DFT results

[harmonic transition-state theory on r2SCAN+rVV10//rev-vdW-DF2] elementary step SiH2Cl2* + * → SiH2Cl* + Cl* on Ru(0001) (remark: the same calculation in rev-vdW-DF2 missed its lab check on barriers; it probably has a faster way to split; no saddle was found on the path; a reactant or product has no intact minimum): log10 of the reverse rate constant in s⁻¹ at 300 °C, per site at unit coverages = -16.9
[harmonic transition-state theory on rev-vdW-DF2] decomposition of HfNF* into HfF* and N* over Hf/N-terminated HfN(100) (remark: this method missed its lab check on barriers; the program warned about an electronic state; the saddle has no imaginary mode on a rigid slab): log10 of the reverse rate constant in s⁻¹ at 300 °C, per site at unit coverages = 10.3
[harmonic transition-state theory on rev-vdW-DF2] breakdown of Mo(C6H6)(CO)2 already adsorbed on molybdenum (110) into Mo(C6H6)(CO)* and CO* (remark: this method missed its lab check on barriers; close to its periodic image, so may depend on the cell's size; the saddle has no imaginary mode on a rigid slab; the barrier may be too low, as DFT didn't follow the whole path): log10 of the reverse rate constant in s⁻¹ at 300 °C, per site at unit coverages = 5.7
[harmonic transition-state theory on r2SCAN+rVV10//rev-vdW-DF2] reaction H2O* + O* → 2 OH* on Si-terminated tetragonal MoSi2(112) precovered with 14.5 O per nm², 1.24 nm² surface supercell (remark: the same calculation in rev-vdW-DF2 missed its lab check on clean surfaces' barriers; the surface itself rearranges; the layer rearranges into a lower form than its reference; the layer has a lower arrangement that the search missed; may include a further rebuilding of the surface): log10 of the reverse rate constant in s⁻¹ at 300 °C, per site at unit coverages = 12.0
[harmonic transition-state theory on r2SCAN+rVV10//rev-vdW-DF2] adsorbed NH3 + adsorbed Br → adsorbed NH2 + adsorbed HBr on Al-terminated Al3Ti(110) (remark: the same calculation in rev-vdW-DF2 missed its lab check on barriers; a lower path, on which other bonds change too, may exist): log10 of the reverse rate constant in s⁻¹ at 300 °C, per site at unit coverages = 8.5
[harmonic transition-state theory on RPBE//rev-vdW-DF2] the reaction CH3CH(CH3)NCHCHNH* → CH3CH(CH3)NCHCHN* + H* on Ni/Si-terminated NiSi(111): log10 of the reverse rate constant in s⁻¹ at 300 °C, per site at unit coverages = 3.5, reactive sticking coefficient at 300 °C (log10) = 0.0
[harmonic transition-state theory on RPBE//rev-vdW-DF2] elementary step *Al(acac)Cl → *AlCl + *acac over Al/Co-terminated CoAl(110), acac: acetylacetonate (remark: DFT didn't follow the whole path): log10 of the reverse rate constant in s⁻¹ at 300 °C, per site at unit coverages = 8.9
[harmonic transition-state theory on RPBE//rev-vdW-DF2] the reaction CH3OH* → CH2OH* + H* on Rh(111) precovered with 9.9 CO per nm², 1.01 nm² cell (remark: the barrier may be too high, as the path starts above the reactants' lowest state): log10 of the reverse rate constant in s⁻¹ at 300 °C, per site at unit coverages = 12.3
[harmonic transition-state theory on optB88-vdW//rev-vdW-DF2] reaction H2* → 2 H* on Al-terminated RuAl(100) precovered with 7.4 Al per nm², 1.07 nm² surface supercell (remark: the same calculation in rev-vdW-DF2 missed its lab check on clean surfaces' barriers): log10 of the reverse rate constant in s⁻¹ at 300 °C, per site at unit coverages = 7.3, reactive sticking coefficient at 300 °C (log10) = -7.1
[harmonic transition-state theory on r2SCAN+rVV10//rev-vdW-DF2] decomposition of the HI adsorbate to H and I adatoms on silicon-terminated TaSi2(10-12) (remark: the same calculation in rev-vdW-DF2 missed its lab check on barriers; the surface itself rearranges): log10 of the reverse rate constant in s⁻¹ at 300 °C, per site at unit coverages = -2.9
[harmonic transition-state theory on RPBE//rev-vdW-DF2] the reaction H2O* + O* → 2 OH* on Sc/Si-terminated ScSi(010) (axes c < a < b): log10 of the reverse rate constant in s⁻¹ at 300 °C, per site at unit coverages = 3.8
[harmonic transition-state theory on RPBE//rev-vdW-DF2] elementary reaction SiH4* → SiH3* + H* on the Si-terminated (111) surface of C54-phase TiSi2 at a preadsorbed Cl coverage of 7.3 nm⁻², 1.36 nm² surface supercell (remark: the surface itself rearranges; the layer rearranges into a lower form than its reference; an adsorbed state may be short-lived; the layer has a lower arrangement that the search missed; counts from the reactant's rearranged layer; the top may be too high, as its layer is in a higher form than the reactant's; may include a further rebuilding of the surface): log10 of the reverse rate constant in s⁻¹ at 300 °C, per site at unit coverages = -0.4
[harmonic transition-state theory on RPBE//rev-vdW-DF2] breakdown of SiF3CH3 already adsorbed on iridium (111) into CH3* and SiF3* (remark: a much lower path may exist; DFT didn't follow the whole path): log10 of the reverse rate constant in s⁻¹ at 300 °C, per site at unit coverages = -6.1, reactive sticking coefficient at 300 °C (log10) = -20.6
[harmonic transition-state theory on rev-vdW-DF2] surface reaction Mo(NH)Br(ads) → Mo(NH)(ads) + Br(ads) on the Mo/N-terminated (001) plane of β-Mo2N (remark: this method missed its lab check on barriers; the program warned about an electronic state; the saddle has no imaginary mode on a rigid slab): log10 of the reverse rate constant in s⁻¹ at 300 °C, per site at unit coverages = 11.2
[harmonic transition-state theory on rev-vdW-DF2] surface reaction Al(CH3)3* + CuCl* ⟶ Al(CH3)3Cl* + Cu* on the Al-terminated (001) slab of θ-phase CuAl2 (remark: this method missed its lab check on barriers; the surface itself rearranges): log10 of the reverse rate constant in s⁻¹ at 300 °C, per site at unit coverages = 10.2
[harmonic transition-state theory on rev-vdW-DF2] CH3OH* + O* → CH3O* + OH* step on the (110) surface of W (remark: this method missed its lab check on barriers): log10 of the reverse rate constant in s⁻¹ at 300 °C, per site at unit coverages = 9.4